DFT results

yttrium silicide Y3Si (Pnma) by r2SCAN → Bader volume averaged over Y sites 25.0 Å^3, Bader volume averaged over Si sites 37.2 Å^3
RbMnHP3O10 (C2) by r2SCAN+U → Bader volume averaged over Rb sites 28.3 Å^3, Bader volume averaged over Mn sites 7.8 Å^3, Bader volume averaged over H sites 1.2 Å^3, Bader volume averaged over P sites 2.9 Å^3, Bader volume averaged over O sites 16.7 Å^3
La4Ni2Rh intermetallic (Fdd2) by r2SCAN → Bader volume averaged over La sites 24.5 Å^3, Bader volume averaged over Ni sites 25.4 Å^3, Bader volume averaged over Rh sites 29.0 Å^3
KHg2SeBr8 (P-1) by r2SCAN+rVV10 → Bader volume averaged over K sites 22.6 Å^3, Bader volume averaged over Hg sites 25.4 Å^3, Bader volume averaged over Se sites 20.6 Å^3, Bader volume averaged over Br sites 37.6 Å^3
YGa3Al2 (C2/c) by r2SCAN → Bader volume averaged over Y sites 16.7 Å^3, Bader volume averaged over Ga sites 20.9 Å^3, Bader volume averaged over Al sites 17.4 Å^3
platinum germanide Pt5Ge (C2/m) by r2SCAN → Bader volume averaged over Pt sites 16.0 Å^3, Bader volume averaged over Ge sites 11.8 Å^3
TaNiRuIr intermetallic (Pmmm) by r2SCAN → Bader volume averaged over Ta sites 11.8 Å^3, Bader volume averaged over Ni sites 11.1 Å^3, Bader volume averaged over Ru sites 14.9 Å^3, Bader volume averaged over Ir sites 17.5 Å^3
ZrZn3 (Pmmn) by r2SCAN → Bader volume averaged over Zr sites 15.8 Å^3, Bader volume averaged over Zn sites 16.4 Å^3
La3Au3Al (C2/m) by r2SCAN → Bader volume averaged over La sites 24.1 Å^3, Bader volume averaged over Au sites 32.4 Å^3, Bader volume averaged over Al sites 13.0 Å^3
LiScPtIn intermetallic (F-43m) by r2SCAN → Bader volume averaged over Li sites 3.5 Å^3, Bader volume averaged over Sc sites 11.7 Å^3, Bader volume averaged over Pt sites 30.8 Å^3, Bader volume averaged over In sites 23.3 Å^3
CaPb3Cl4F4 (P4mm) by r2SCAN → Bader volume averaged over Ca sites 12.8 Å^3, Bader volume averaged over Pb sites 20.5 Å^3, Bader volume averaged over Cl sites 27.5 Å^3, Bader volume averaged over F sites 12.8 Å^3
silver niobium chloride Ag3NbCl8 (C222) by r2SCAN+rVV10 → Bader volume averaged over Ag sites 20.8 Å^3, Bader volume averaged over Nb sites 10.9 Å^3, Bader volume averaged over Cl sites 28.7 Å^3
gadolinium boride GdB12 (Fm-3m) by r2SCAN → Bader volume averaged over Gd sites 13.8 Å^3, Bader volume averaged over B sites 7.7 Å^3
Ta2Nb8Rh intermetallic (C2/m) by r2SCAN → Bader volume averaged over Ta sites 18.7 Å^3, Bader volume averaged over Nb sites 16.9 Å^3, Bader volume averaged over Rh sites 20.6 Å^3
cesium magnesium neptunium sulfide Cs2MgNp2S6 (C2/m) by r2SCAN+rVV10 → Bader volume averaged over Cs sites 37.1 Å^3, Bader volume averaged over Mg sites 6.1 Å^3, Bader volume averaged over Np sites 19.1 Å^3, Bader volume averaged over S sites 32.8 Å^3
BaPdPtGa2 intermetallic (I-4m2) by r2SCAN → Bader volume averaged over Ba sites 26.1 Å^3, Bader volume averaged over Pd sites 21.3 Å^3, Bader volume averaged over Pt sites 25.1 Å^3, Bader volume averaged over Ga sites 18.5 Å^3
yttrium scandium platinum silicide Y2ScPt3Si4 (P-4m2) by r2SCAN → Bader volume averaged over Y sites 15.4 Å^3, Bader volume averaged over Sc sites 10.6 Å^3, Bader volume averaged over Pt sites 26.0 Å^3, Bader volume averaged over Si sites 15.2 Å^3
Cs2Ac2NpSe6 (C2/m) by r2SCAN+rVV10 → Bader volume averaged over Cs sites 40.2 Å^3, Bader volume averaged over Ac sites 26.3 Å^3, Bader volume averaged over Np sites 20.7 Å^3, Bader volume averaged over Se sites 41.6 Å^3
strontium gold nitride Sr12Au6N (R-3) by r2SCAN → Bader volume averaged over Sr sites 25.5 Å^3, Bader volume averaged over Au sites 56.5 Å^3, Bader volume averaged over N sites 25.6 Å^3
NaLiMoO4 (Cmcm) by r2SCAN → Bader volume averaged over Na sites 8.2 Å^3, Bader volume averaged over Li sites 3.4 Å^3, Bader volume averaged over Mo sites 11.1 Å^3, Bader volume averaged over O sites 17.7 Å^3
TmNi4Au intermetallic (F-43m) by r2SCAN → Bader volume averaged over Tm sites 13.0 Å^3, Bader volume averaged over Ni sites 12.1 Å^3, Bader volume averaged over Au sites 19.5 Å^3
SrAl2Te4 (I4/m) by r2SCAN+rVV10 → Bader volume averaged over Sr sites 24.3 Å^3, Bader volume averaged over Al sites 8.0 Å^3, Bader volume averaged over Te sites 49.5 Å^3
rubidium gold phosphide RbAuP (Cmce) by r2SCAN+rVV10 → Bader volume averaged over Rb sites 26.8 Å^3, Bader volume averaged over Au sites 30.8 Å^3, Bader volume averaged over P sites 25.2 Å^3
potassium strontium molybdenum fluoride KSrMoF6 (P-31c) by r2SCAN+U → Bader volume averaged over K sites 20.3 Å^3, Bader volume averaged over Sr sites 18.3 Å^3, Bader volume averaged over Mo sites 13.3 Å^3, Bader volume averaged over F sites 17.9 Å^3
rubidium copper mercury chloride Rb3CuHg2Cl9 (C2/m) by r2SCAN+U+rVV10 → Bader volume averaged over Rb sites 28.5 Å^3, Bader volume averaged over Cu sites 10.8 Å^3, Bader volume averaged over Hg sites 19.2 Å^3, Bader volume averaged over Cl sites 29.9 Å^3
LiAg2Cl6 (P21/c) by r2SCAN+rVV10 → Bader volume averaged over Li sites 3.6 Å^3, Bader volume averaged over Ag sites 16.1 Å^3, Bader volume averaged over Cl sites 27.6 Å^3
HfIrPdIn intermetallic (F-43m) by r2SCAN → Bader volume averaged over Hf sites 12.8 Å^3, Bader volume averaged over Ir sites 22.7 Å^3, Bader volume averaged over Pd sites 18.1 Å^3, Bader volume averaged over In sites 15.5 Å^3
W4PCl11 (P1) by r2SCAN+U+rVV10 → Bader volume averaged over W sites 14.5 Å^3, Bader volume averaged over P sites 16.8 Å^3, Bader volume averaged over Cl sites 28.6 Å^3
Y4SnSe2S (Imma) by r2SCAN+rVV10 → Bader volume averaged over Y sites 16.2 Å^3, Bader volume averaged over Sn sites 38.4 Å^3, Bader volume averaged over Se sites 32.4 Å^3, Bader volume averaged over S sites 29.0 Å^3
zirconium carbide Zr3C2 (R-3m) by r2SCAN → Bader volume averaged over Zr sites 16.3 Å^3, Bader volume averaged over C sites 14.9 Å^3
NdMn6Sn6 (Immm) by r2SCAN → Bader volume averaged over Nd sites 20.5 Å^3, Bader volume averaged over Mn sites 14.7 Å^3, Bader volume averaged over Sn sites 25.1 Å^3
Mg4Ga3 intermetallic (P-3) by r2SCAN → Bader volume averaged over Mg sites 7.6 Å^3, Bader volume averaged over Ga sites 35.3 Å^3